Compound; Symmetry; System; Theory; Energy in RPBE above the mixture of its competing phases [meV per atom]
hexagonal SrMg3Cd2; P6/mmm; compare: mixture; RPBE against the same mixture relaxed again; 4
hexagonal LiGa2; P6_3/mmc; compare: mixture; RPBE against the same mixture; 0.0
monoclinic BeGa2O4; P2_1/m; compare: mixture; RPBE against the same mixture relaxed again; 7
Ba8Fe7GaSi4O28; P2; compare: mixture; RPBE against the same mixture relaxed again; -11
hexagonal C14H3F4; P-6; compare: mixture; RPBE against the same mixture relaxed again; 51
SrCu9Zn4; I4/mcm; compare: mixture; RPBE against the same mixture relaxed again; -10
rhombohedral In3SnO6; R-3; compare: mixture; RPBE against the same mixture relaxed again; 65
orthorhombic Y6Bi5Te7; C222; compare: mixture; RPBE against the same mixture; 41
monoclinic Li2BaW2O8; C2/c; compare: mixture; RPBE against the same mixture relaxed again; 16
TiV3O; P4/nmm; compare: mixture; RPBE against the same mixture relaxed again; 4
trigonal NaSrMg; P3m1; compare: mixture; RPBE against the same mixture; 32
orthorhombic Ta3Al2; Cmmm; compare: mixture; RPBE against the same mixture relaxed again; 29